Q: What does optB88-vdW give for the (001) facet of scheelite-type sodium rhenate(VII) (8.7-Å-thick slab) (remark: doubtful: it includes the strain energy of another functional's geometry)?
A: The surface energy is 0.36 J m-2.